compound	case	theory	remark	energy of the transition state relative to the neutral passivated site alone and a hole at the valence edge of GaAs [eV]
dangling bond on a Ga atom back-bonded to two As and one O, near the interface between Al₂O₃ and GaAs(001) terminated by Ga	0.8 Å into the GaAs from interface 1, the upper cation-terminated (001) face of GaAs against Al2O3, total charge +1, reaction: Ga-H → bare Ga + H in a nearby bond	HSE06	one path at one site in one model; the bonds that change differ from those named; not checked against measurements	1.30